RPBE-D3//r2SCAN+rVV10 gives SiMe3(OEt) adsorbed on bare monoclinic WO3(001) (coverage 0.92 per nm², reacted: split into SiC4H11O (on O) and CH3O (with O from the surface, unbound), 1 Si-C bond opened) (remark: not checked against measurements; electrons probably enter the slab's conduction band, so it's sensitive to the cell and method; other products may be lower) an adsorption energy of the reacted state relative to the gas-phase molecule (negative if exothermic) of -0.98 eV.

RPBE-D3//r2SCAN+rVV10 gives H2S(ads) on bare β-phase Si3N4(0001) (coverage 0.67 per nm², reacted: split into SH (on Si) and H (on N), 1 S-H bond opened) (remark: not checked against measurements; the surface is metastable, as it has a lower form; other products may be lower) an adsorption energy of the reacted state relative to the gas-phase molecule (negative if exothermic) of -3.03 eV.

rev-vdW-DF2 predicts that COS adsorbed on bare Rh(111) (coverage 1.01 per nm², reacted: split into CO (on Rh) and S (on Rh), 1 S-C bond opened) (remark: the same calculation in r2SCAN+rVV10 missed its lab check; other products may be lower) has an adsorption energy of the reacted state relative to the gas-phase molecule (negative if exothermic) of -3.88 eV.

HSE06-D3//r2SCAN+rVV10 predicts that acetylacetone (enol) adsorbed on bare rutile SnO2(110) (coverage 0.78 per nm², reacted: split into C5H7O2 (on Sn) and H (on O), 1 O-H bond opened) (remark: depends on the slab's thickness; other products may be lower) has an adsorption energy of the reacted state relative to the gas-phase molecule (negative if exothermic) of -3.17 eV.

optB88-vdW predicts that SO2 on the bare (001) surface of TiSi2 in the C54 structure (coverage 0.64 per nm², reacted: split into 2 × O (on Si and Ti) and S (on Si and Ti), 2 S-O bonds opened) (remark: not checked against measurements; the thin slab distorts; the surface is metastable, as it has a lower form; other products may be lower) has an adsorption energy of the reacted state relative to the gas-phase molecule (negative if exothermic) of -6.92 eV.

r2SCAN+rVV10 predicts that Hf(NEtMe)4 adsorbed on TiN(111), with a full layer of O in the places of the next N, and H on one O in three (coverage 0.62 per nm², reacted: HfC12H35N4 (with H3 from the surface, on O)) (remark: not checked against measurements; an idealized termination; other products may be lower) has an adsorption energy of the reacted state relative to the gas-phase molecule (negative if exothermic) of -3.04 eV.

HSE06-D3//r2SCAN+rVV10 gives adsorbed S on the H-saturated Si(111) surface, one H per surface Si atom (coverage 0.87 per nm², reacted: SH (with H from the surface, on Si)) (remark: not checked against measurements; other products may be lower) an adsorption energy of the reacted state relative to the gas-phase molecule (negative if exothermic) of -3.89 eV.

rev-vdW-DF2 predicts that H2S(ads) on bare β-phase Mo2N(001) (coverage 0.69 per nm², reacted: split into S (on Mo) and 2 × H (on Mo), 2 S-H bonds opened) (remark: the same calculation in r2SCAN+rVV10 missed its lab check; the surface is metastable, as it has a lower form; other products may be lower) has an adsorption energy of the reacted state relative to the gas-phase molecule (negative if exothermic) of -3.73 eV.

r2SCAN+rVV10 predicts that Si2Cl6/AlN(0001) with NH2 and NH3 on the top-layer Al atoms in a 3:1 ratio (coverage 1.00 per nm², reacted: split into Si2NH2Cl5 (with NH2 from the surface, unbound) and Cl (on Al), 1 Si-Cl bond opened) (remark: not checked against measurements; the slab has an unscreened polarization field; other products may be lower) has an adsorption energy of the reacted state relative to the gas-phase molecule (negative if exothermic) of -1.46 eV.

rev-vdW-DF2 gives SiH3(NEt2) adsorbed on bare Mo(110) (coverage 0.89 per nm², reacted: split into SiC4H11N (on Mo) and 2 × H (on Mo), 1 Si-H and 1 C-H bonds opened) (remark: the same calculation in r2SCAN+rVV10 missed its lab check; other products may be lower) an adsorption energy of the reacted state relative to the gas-phase molecule (negative if exothermic) of -3.89 eV.

ωB97M-V//r2SCAN+rVV10 gives ClF3 adsorbed on amorphous HfO2 with 6.7 OH per nm² (coverage 0.84 per nm², reacted: split into FCl (unbound) and 2 × F (on Hf), 2 Cl-F bonds opened) (remark: not checked against measurements; one small patch, and a learned potential made the glass; other products may be lower) an adsorption energy of the reacted state relative to the gas-phase molecule (negative if exothermic) of -3.50 eV.

vdW-DF2 predicts that the TMCS/Ti(0001) adsorption system with a bare substrate surface (coverage 0.84 per nm², reacted: split into SiC3H7 (on Ti), 2 × H (on Ti) and Cl (on Ti), 1 Si-Cl and 2 C-H bonds opened) (remark: the same calculation in r2SCAN+rVV10 missed its lab check; other products may be lower) has an adsorption energy of the reacted state relative to the gas-phase molecule (negative if exothermic) of -4.34 eV.

r2SCAN+rVV10 predicts that SF6 on clean Ir(111) (coverage 0.98 per nm², reacted: split into SF3 (on Ir) and 3 × F (on Ir), 3 S-F bonds opened) (remark: this method missed its lab check; other products may be lower) has an adsorption energy of the reacted state relative to the gas-phase molecule (negative if exothermic) of -1.85 eV.

r2SCAN+rVV10 predicts that Sn(iPr)(NMe2)3 adsorbed on bare Cu(111) (coverage 0.67 per nm², reacted: split into SnC7H19N2 (on Cu) and C2H6N (on Cu), 1 Sn-N bond opened) (remark: this method missed its lab check; other products may be lower) has an adsorption energy of the reacted state relative to the gas-phase molecule (negative if exothermic) of -2.87 eV.

vdW-DF2 predicts that MoCl5 adsorbed on W(110)-(2×1)-O with 0.5 ML O in threefold hollows (coverage 0.88 per nm², reacted: split into MoCl4 (on O and W) and Cl (on W), 1 Mo-Cl bond opened) (remark: not checked against measurements; other products may be lower) has an adsorption energy of the reacted state relative to the gas-phase molecule (negative if exothermic) of -2.48 eV.

RPBE predicts that PH3/RuAl(110), clean surface (coverage 1.00 per nm², reacted: split into PH (on Ru) and 2 × H (on Ru), 2 P-H bonds opened) (remark: the same calculation in r2SCAN+rVV10 missed its lab check; other products may be lower) has an adsorption energy of the reacted state relative to the gas-phase molecule (negative if exothermic) of -2.52 eV.

vdW-DF2 predicts that SiH(NMe2)3 adsorbed on bare Pt(111) (coverage 0.94 per nm², reacted: split into SiC6H18N3 (on Pt) and H (on Pt), 1 Si-H bond opened) (remark: the same calculation in r2SCAN+rVV10 missed its lab check; other products may be lower) has an adsorption energy of the reacted state relative to the gas-phase molecule (negative if exothermic) of -1.67 eV.

r2SCAN+rVV10 predicts that NH precursor or reactant on a fluorinated α-Al2O3(0001) surface with 15.3 bridging fluorine atoms per nm² (coverage 0.73 per nm², reacted: NHF (with F from the surface, on Al)) (remark: not checked against measurements; other products may be lower) has an adsorption energy of the reacted state relative to the gas-phase molecule (negative if exothermic) of -0.28 eV.

ωB97M-V//r2SCAN+rVV10 gives hexafluoroacetylacetone (enol) adsorbed on bare Cu2O(111) (coverage 0.81 per nm², reacted: split into C5HO2F6 (on Cu) and H (on O), 1 O-H bond opened) (remark: not checked against measurements; other products may be lower) an adsorption energy of the reacted state relative to the gas-phase molecule (negative if exothermic) of -2.17 eV.

r2SCAN+rVV10 predicts that InMe3 adsorbed on fluorinated monoclinic ZrO2(-111), with 18.0 F per nm² (coverage 0.75 per nm², reacted: split into InC2H6 (on F) and CH3 (on Zr), 1 In-C bond opened) (remark: not checked against measurements; the surface is metastable, as it has a lower form; other products may be lower) has an adsorption energy of the reacted state relative to the gas-phase molecule (negative if exothermic) of -1.42 eV.

ωB97M-V//r2SCAN+rVV10 gives WF6 bound to hydroxylated bixbyite-phase In2O3(111), areal density of bridging OH 3.4/nm² (coverage 0.56 per nm², reacted: split into WF5 (on O) and F (on In), 1 W-F bond opened) (remark: not checked against measurements; other products may be lower) an adsorption energy of the reacted state relative to the gas-phase molecule (negative if exothermic) of -2.68 eV.

rev-vdW-DF2//r2SCAN+rVV10 predicts that Sn(NMe2)4 adsorbed on bare InP(110) (coverage 0.68 per nm², reacted: split into SnC6H18N3 (on In) and C2H6N (on P), 1 Sn-N bond opened) (remark: the same calculation in r2SCAN+rVV10 missed its lab check; other products may be lower) has an adsorption energy of the reacted state relative to the gas-phase molecule (negative if exothermic) of -2.34 eV.

RPBE-D3//r2SCAN+rVV10 predicts that atomic N adsorbed on α-cristobalite SiO2(101) with 2.4 OSiMe3 and 2.4 OH per nm² (coverage 0.61 per nm², reacted: CH3N (with CH3 from the surface, on Si)) (remark: not checked against measurements; one of several forms of this termination; other products may be lower) has an adsorption energy of the reacted state relative to the gas-phase molecule (negative if exothermic) of -3.69 eV.

r2SCAN+rVV10 gives HNEt2 adsorbed on hydroxylated anatase TiO2(001), with 4.7 terminal OH per nm² (coverage 0.78 per nm², reacted: C4H12N (with H from the surface, unbound)) (remark: not checked against measurements; the real surface's reconstruction is left out; other products may be lower) an adsorption energy of the reacted state relative to the gas-phase molecule (negative if exothermic) of -1.43 eV.

r2SCAN+rVV10 gives H2S precursor or reactant on an unpassivated cubic TaN (100) surface, distorted (coverage 0.65 per nm², reacted: split into SH (on Ta) and H (on Ta), 1 S-H bond opened) (remark: this method missed its lab check; the thin slab distorts; the surface is metastable, as it has a lower form; other products may be lower) an adsorption energy of the reacted state relative to the gas-phase molecule (negative if exothermic) of -2.66 eV.

vdW-DF2 gives XeF2 on an initially clean (010) face of NiSi, orthorhombic Pnma cell, shortest axis b (coverage 0.89 per nm², reacted: split into Xe (on Ni) and 2 × F (on Si), 2 Xe-F bonds opened) (remark: not checked against measurements; the thin slab distorts; the surface is metastable, as it has a lower form) an adsorption energy of the reacted state relative to the gas-phase molecule (negative if exothermic) of -7.27 eV.

rev-vdW-DF2//r2SCAN+rVV10 gives AlMe2Cl adsorbed on Si0.5Ge0.5(100)-(2×1), with one Cl on each dimer atom (coverage 0.82 per nm², reacted: split into AlCH3Cl2 (with Cl from the surface, on Cl) and CH3 (on Si), 1 Al-C bond opened) (remark: not checked against measurements; one random arrangement of the alloy; counts from the monomer, though the vapour can be largely dimers; other products may be lower) an adsorption energy of the reacted state relative to the gas-phase molecule (negative if exothermic) of -1.34 eV.

ωB97M-V//r2SCAN+rVV10 gives ZnEt2 adsorbed on bare Ge(100), with buckled dimers (p(2×2)) (coverage 0.78 per nm², reacted: split into ZnC2H5 (on Ge) and C2H5 (on Ge), 1 Zn-C bond opened) (remark: the same calculation in r2SCAN+rVV10 missed its lab check; other products may be lower) an adsorption energy of the reacted state relative to the gas-phase molecule (negative if exothermic) of -2.50 eV.

RPBE-D3//r2SCAN+rVV10 predicts that EtSH adsorbed on hydroxylated wurtzite ZnO(0001), with 5.6 bridging OH per nm² (coverage 0.92 per nm², reacted: split into C2H5S (on Zn) and H (on O), 1 S-H bond opened) (remark: not checked against measurements; the slab has an unscreened polarization field; other products may be lower) has an adsorption energy of the reacted state relative to the gas-phase molecule (negative if exothermic) of -1.99 eV.

r2SCAN+rVV10 predicts that CO/GaN(0001) with OH and H2O on the top-layer Ga atoms in a 3:1 ratio (coverage 0.95 per nm², reacted: CHO2 (with OH from the surface, on Ga)) (remark: not checked against measurements; the slab has an unscreened polarization field; the surface is metastable, as it has a lower form; other products may be lower) has an adsorption energy of the reacted state relative to the gas-phase molecule (negative if exothermic) of -1.07 eV.

RPBE-D3//r2SCAN+rVV10 gives N2O adsorbed on a free monolayer of MoS2, with one top S in 16 missing (coverage 0.72 per nm², reacted: split into N2 (unbound) and O (on Mo), 1 N-O bond opened) (remark: not checked against measurements; other products may be lower) an adsorption energy of the reacted state relative to the gas-phase molecule (negative if exothermic) of -4.36 eV.

RPBE-D3//r2SCAN+rVV10 gives HCl adsorbed on hydroxylated hexagonal La2O3(0001), with 10.0 OH per nm² (coverage 0.83 per nm², reacted: split into Cl (on La) and H (on O), 1 Cl-H bond opened) (remark: not checked against measurements; one of several forms of this termination; the surface is metastable, as it has a lower form; other products may be lower) an adsorption energy of the reacted state relative to the gas-phase molecule (negative if exothermic) of -2.01 eV.